First-principles data

Q: What does r2SCAN give for a single interstitial Ag atom in a-Zr2Al2O7 (charge +2, mean over cells' lowest sites) (remark: this method missed its lab check; a learned potential made the glass)?
A: The shortest Ag–X distance (X = any atom) is 2.08 Å.